* Na2SnZrS4 (P2/m): optB86b-vdW (remark: doubtful: it includes the strain energy of another functional's geometry) formation energy -1.34 eV/atom
* Zn$_2$SnSiAs$_4$ (No. 82): r2SCAN formation energy -0.27 eV/atom
* ordered Sn$_{0.25}$Si$_{0.75}$O$_2$ (No. 81): HSE06 formation energy -2.51 eV/atom
* Pd$_2$CuAu (No. 123): PET-OMat-S (machine-learned potential) formation energy -0.11 eV/atom
* Ba3SrCl4Br4 (I4mm): PET-OMAD-S (machine-learned potential) formation energy -2.46 eV/atom
* Pt$_5$ZnSe (No. 123): SevenNet-l3i5 (machine-learned potential) formation energy -0.17 eV/atom
* Au6Cu (P4/mmm): HSE06 formation energy 0.05 eV/atom
* V$_2$Ni$_3$Pd (No. 25): PBEsol formation energy -0.25 eV/atom
* InAlO$_3$ (No. 221): SevenNet-l3i5 (machine-learned potential) formation energy -1.85 eV/atom
* BaPdO$_3$ (No. 221): HSE06 (remark: doubtful: it includes the strain energy of another functional's geometry) formation energy -1.26 eV/atom
* ZnSnN$_2$ (No. 160): r2SCAN formation energy 0.03 eV/atom
* trigonal NaLiZnSe2 (P3m1): r2SCAN formation energy -1.18 eV/atom
* SrPb2Se3 (P-3m1): PBEsol formation energy -1.03 eV/atom
* Cu$_2$MnSiSe$_4$ (No. 121): PET-OMat-S+D3(BJ) (machine-learned potential) formation energy -0.31 eV/atom
* In$_4$N$_2$PAs (No. 160): PBEsol+D3(BJ) (remark: doubtful: it includes the strain energy of another functional's geometry) formation energy 0.10 eV/atom
* NaZnSH (No. 166): PET-OMat-S+D3(BJ) (machine-learned potential) formation energy -0.70 eV/atom